Computed values

## monoclinic InSbSe (Pm, #6)
rev-vdW-DF2 results
hole effective mass m$_h$* harmonically averaged over directions: 0.568 m_0

## monoclinic ordered GeS$_{0.5}$Se$_{0.25}$Te$_{0.25}$(010) (P2$_1$/m, #11), 5.9 Å film
PBEsol results
surface energy: 0.39 J/m²

## tetragonal Mg$_4$ScTi$_3$Rh$_4$Pt$_4$ (P$\bar{4}$2m, #111)
PBEsol results
enthalpy of formation: -0.81 eV per atom

## Cu3Au-type MgPt$_3$(111), 11.3 Å film
SCAN+rVV10 results
remark: doubtful: it includes the strain energy of another functional's geometry
surface energy: 1.98 J/m²

## Cu4In3AlO8 (C2/m), neutral O interstitial, 32-atom cell, from the pure elements
PBEsol results
energy of formation: -0.54 eV

## Ba2Mg5Ag5 (Pmmm)
SevenNet-0 (machine-learned potential) results
enthalpy of formation: -0.24 eV per atom

## monoclinic KLaGeSe$_4$ (P2$_1$, #4), neutral La vacancy (VLa), 28-atom cell, from the pure elements
vdW-DF-C09 results
remark: doubtful: it includes the strain energy of another functional's geometry
energy of formation: 7.72 eV

## monoclinic ZnCd$_5$S$_5$Se (P2, #3)
r²SCAN results
polycrystalline transverse sound velocity: 1.969 km s⁻¹
Debye temperature (elastic): 226.3 K